Simulation summary

According to HISS, a C vacancy near the interface of SiO2 on 4H-SiC(11-20) (distance to interface 2: 3.8 Å, within 4H-SiC, site coordination: 4 Si) (remark: one site in one model; a metastable level in HSE06; includes a wider rearrangement of the stack; the same calculation in HSE06 missed its lab check) has an E_t − E_v (0/-1), 4H-SiC of 3.46 eV.